Computed values

At the transition-state theory on ωB97M-V//r²SCAN+rVV10 level, the reaction O-H* + Ir(acac)3 → O-Ir(acac)2* + Hacac (Ir(acac)3 = tris(acetylacetonato)iridium) at a full inhibitor layer of (dimethylamino)trimethylsilane (bound by SiMe3(NMe2) + H* → SiC3H9* + C2H7N; 2.8 per nm²) on a-SiO2 with an OH site density of 4.1 sites/nm² (surface cell area 1.45 nm², p = 10 Pa) (remark: not checked against measurements; crowded by its periodic images; from a constrained structure, not a true saddle; one patch of a glass that a learned potential made; the final products' energy is unknown; the slab has a lower form; with estimated vibrations) shows a log10 of the site-normalized net reaction rate in s⁻¹ at 150 °C, with competing channels neglected of -43.9, a log10 of the site-normalized net reaction rate in s⁻¹ at 250 °C, with competing channels neglected of -36.4 and a log10 of the site-normalized net reaction rate in s⁻¹ at 350 °C, with competing channels neglected of -31.3.